Simulation summary

compound & system & theory & remark & ⁷¹Ga quadrupolar coupling constant C_Q [MHz] \\
\hline
amorphous InGaZnO$_{4}$ with a low mass density of 5.24 g cm⁻³ & Ga atom (bonded to 4 O; 3.59 Å from the defect) at an O vacancy (charge 0; the missing O was bonded to 1 In, 1 Ga and 1 Zn; nearest metals Ga at 1.5 Å, Zn at 1.7 Å, In at 2.3 Å, Zn at 3.0 Å and Zn at 3.2 Å) & HSE06 on r2SCAN geometries & such values missed their lab check; a learned potential made the glass; the structure isn't a minimum in HSE06 & -15.1 \\